Calculated properties

Within LDA, CsPbBrCl2 perovskite in P4/mmm (remark: doubtful: the cell and its end members may not have kept one structure) is found to have a ΔH_mix relative to CsPbBr3 (Pm-3m) and CsPbCl3 (Pm-3m) of 1.582 meV atom⁻¹.
tetragonal CsPbBr2Cl in P4/mmm was studied in LDA (remark: doubtful: it includes the strain energy of another functional's geometry), where its ΔH_mix relative to CsPbBr3 (Pm-3m) and CsPbCl3 (Pm-3m) equals 1.033 meV atom⁻¹.
tetragonal ordered CsPbBr0.5Cl2.5 in I4/mmm was studied in PBE+D3(BJ) (remark: doubtful: it includes the strain energy of another functional's geometry), where its ΔH_mix relative to CsPbBr3 (Pm-3m) and CsPbCl3 (Pm-3m) equals 1.756 meV atom⁻¹.
orthorhombic ordered CsPbBr1.5Cl1.5 in Fmmm was studied in PBE+D3(BJ) (remark: doubtful: the cell and its end members may not have kept one structure), where its ΔH_mix relative to CsPbBr3 (Pm-3m) and CsPbCl3 (Pm-3m) equals 2.717 meV atom⁻¹.